Simulation summary

Crystal & Symmetry & Case & Method & Remark & Result \\
\hline
PdAg4Sn & C2/m & (010) surface, 4.3 Å film & r2SCAN & - & work function φ 4.27 eV \\
Ag2CdSe4Si & I-42m & - & r2SCAN & - & lattice constant a 5.839 Å; unit cell dimension c 12.06 Å \\
Ag6Sn2Zn & Immm & (110) face, 8.5 Å slab & r2SCAN & doubtful & DOS near E_F (about ±0.2 eV) 0.328 states/eV per atom \\
ordered LaCd0.5Zn0.5AsO & P-4m2 & neutral vacancy on the zinc sublattice, relative to the pure elements, supercell of 32 atoms & GAM & doubtful: it includes the strain energy of another functional's geometry & defect formation energy 0.70 eV \\